First-principles data

r2SCAN+U predicts that tetragonal K<sub>2</sub>MgCrF<sub>6</sub> in I4/mmm, No. 139 has a formation energy of -3.23 eV/atom.
r²SCAN gives monoclinic Cu<sub>3</sub>V(PO<sub>4</sub>)<sub>4</sub> in Pm, No. 6 a formation energy of -1.87 eV/atom.
r²SCAN gives tetragonal NdRhIn<sub>5</sub> in P4/mmm, No. 123 a formation energy of -0.58 eV/atom.
r²SCAN predicts that Sr2Rh3IrSn4 in P-4m2 has a formation energy of -0.64 eV/atom.
r²SCAN predicts that triclinic La<sub>2</sub>Y<sub>3</sub>Mg in P-1, No. 2 has a formation energy of 0.01 eV/atom.
r²SCAN gives Sc6Sb3As2Se in C2/m a formation energy of -1.40 eV/atom.
r²SCAN gives orthorhombic Ba<sub>2</sub>PdGe<sub>3</sub> in Fmmm, No. 69 a formation energy of -0.74 eV/atom.
r2SCAN+rVV10 predicts that orthorhombic SrYAgSe<sub>3</sub> in Pnma, No. 62 has a formation energy of -1.75 eV/atom.
r2SCAN+U gives orthorhombic BaYb<sub>2</sub>CoO<sub>5</sub> in Pnma, No. 62 a formation energy of -2.92 eV/atom.
r2SCAN+rVV10 gives Na3Tl3SnI8 in R-3m a formation energy of -0.96 eV/atom.
r²SCAN predicts that orthorhombic Hf<sub>6</sub>Fe<sub>5</sub>Ga in Immm, No. 71 has a formation energy of -0.17 eV/atom.
r²SCAN predicts that tetragonal Cs<sub>3</sub>PdH<sub>7</sub> in P4/mbm, No. 127 has a formation energy of -0.28 eV/atom.
r²SCAN predicts that orthorhombic W<sub>2</sub>Rh<sub>5</sub>Pt in Amm2, No. 38 has a formation energy of -0.28 eV/atom.
r²SCAN gives Cu in R-3m a formation energy of 0.01 eV/atom.
r2SCAN+U predicts that orthorhombic SrCaCrF<sub>7</sub> in Pnma, No. 62 has a formation energy of -3.78 eV/atom.
r2SCAN+U predicts that KLi2CeBr6 in R3 has a formation energy of -1.97 eV/atom.